Simulation summary

pristine Mo(110), reaction MoO2Cl2 → MoO2Cl* + Cl* at a full inhibitor layer of hexafluoroacetylacetone (enol) (bound by Hhfac → C5HO2F6* + ½ H2; 2.6 per nm²), less one molecule per cell,, 1.54 nm² surface unit cell; optB88-vdW//r2SCAN+rVV10 (remark: not checked against measurements); transition-state energy (relative to the separated reactants): -3.26 eV; activation barrier (from the adsorbed state): 0.11 eV; reaction energy (from the separated reactants to the adsorbed products): -3.42 eV
the reaction Al(Me-amd)(CH3)* → Al(Me-amd)* + CH3* on Rh(111), Me-amd: N,N'-dimethylacetamidinate; harmonic transition-state theory on optB88-vdW//rev-vdW-DF2 (remark: the same calculation in rev-vdW-DF2 missed its lab check on barriers; no saddle, as the path falls straight to the products); log10 of the forward rate constant in s⁻¹ (200 °C): 8.2; log10 of the forward rate constant in s⁻¹ (300 °C): 9.5; log10 of the forward rate constant in s⁻¹ (400 °C): 10.4; log10 of the backward rate constant in s⁻¹ (300 °C, per site at unit coverages): 10.4
GaNi (Pm-3m, cubic), anti-phase boundary on the (110) plane, 1/2[1-11] translation, with the structure then moved off ideal parallel to the fault plane; RPBE on r2SCAN geometries (remark: the same calculation in r2SCAN missed its lab check); fault energy: 124 mJ/m²
amorphous SiO2 with a surface OH concentration of 4.1 per nm², reaction O-SiH(NMe2)2* → O-SiH2(NMe2)* + MeN=CH2 (β-hydride elimination; following O-H* + SiH(NMe2)3 → O-SiH(NMe2)2* + HNMe2; the grafted Si is bonded to one O of the surface), surface cell area 1.45 nm²; rev-vdW-DF2//r2SCAN+rVV10 (remark: not checked against measurements; one patch of a glass that a learned potential made); activation barrier: 2.91 eV; reverse barrier (from the adsorbed products): 1.46 eV
an isolated pair of neutral Ni and Cs atoms, lowest electronic state found, relative to the separate atoms; scalar-relativistic MP2 (remark: not checked against measurements); interaction energy (1.1 Å apart): 94.84 eV; interaction energy (1.2 Å apart): 58.59 eV; interaction energy (1.3 Å apart): 36.06 eV; interaction energy (1.4 Å apart): 21.68 eV
clean silver (111) surface, ordered monolayer of the phosphonic acid C12H27O3P (R-PO(OH)2 → RPO3H* + ½ H2, R = dodecyl), molecular coverage 3.47 nm⁻², 1 per periodic cell; optB88-vdW on rev-vdW-DF2 geometries (remark: this kind of calculation missed its lab check; such changes were mostly too negative; noisy by about 0.05 eV); change in work function on coating: -0.57 eV
(001)-oriented SrIrO3/P4mm-PbTiO3/SrIrO3 heterostructure with IrO2-terminated electrodes under short-circuit boundary conditions, thickness 17 cation planes, terminated by PbO, SrIrO3 in the cubic perovskite structure strained to match the ferroelectric, abrupt junctions, single-domain state; r2SCAN+rVV10 (remark: this method missed its lab check; a band edge is near the Fermi level in r2SCAN+rVV10, so carriers may spill into the film; includes any change in the interface's bonding); change in the electron barrier on polarization switching (pointing away from the electrode minus toward it): 1.10 eV; change in the electron barrier on polarization switching (pointing away from the electrode minus toward it, scaled to a thick film): 1.37 eV; effective screening length: 0.066 Å
gas-phase reaction FeBr → Fe + Br; a collision-limit estimate on ωB97M(2)//PBE0-D3(BJ) (remark: not checked against measurements; a ground state's spin is unsure); log10 of an upper bound on the high-pressure rate constant in s⁻¹ (200 °C): -17.2; log10 of an upper bound on the high-pressure rate constant in s⁻¹ (300 °C): -11.6; log10 of an upper bound on the high-pressure rate constant in s⁻¹ (400 °C): -7.7
gas-phase I-loss channel CHClI2⁻ → CHClI⁻ + I (parent anion made up of loosely bound fragments); ωB97M-V//ωB97X-D3(BJ) (remark: not checked against measurements); dissociation energy at 0 K: 1.67 eV
θ-CuAl2 symmetric tilt grain boundary (101)[010] with substitutional W on Al sites, 4.34 at/nm² of solute; PBEsol + Landauer transport (remark: the same calculation in r2SCAN missed its lab check on pure metals' clean boundaries; a lower structure of the clean boundary exists; may not be converged); specific resistance added to the clean boundary's: 1.06 fΩ m²; specific resistance: 1.70 fΩ m²; mean electron reflection probability: 63.3 %; Landauer conductance per area: 0.3718 ×10¹⁵ S/m²
gas-phase reaction WF6 + SiCl(OSiH3)3 → WClF5 + SiF(OSiH3)3, second reactant: a molecular model of a chloride; surface modeled: silica; PBE0-D3(BJ)//ωB97X-D3(BJ) (remark: not checked against measurements); reaction enthalpy at 298 K: -13.0 kJ/mol
magnesia; PBEsol; distance from Mg to O (the 6 nearest O): 2.10 Å; stretching force constant between Mg and O (the 6 nearest O): 1.3 eV/Å²